Simulation summary

NbSe$_2$I$_2$ in C2/m, start: r²SCAN by G₀W₀@r2SCAN → min. E$_g$^dir (G0W0, r2SCAN start) 2.06 eV, difference between the direct and fundamental band gaps (G0W0 from r2SCAN) 0.05 eV
MgSnF4 in P-1, start: r²SCAN by G₀W₀@r2SCAN → min. E$_g$^dir (G0W0, r2SCAN start) 6.32 eV, difference between the direct and fundamental band gaps (G0W0 from r2SCAN) 0.12 eV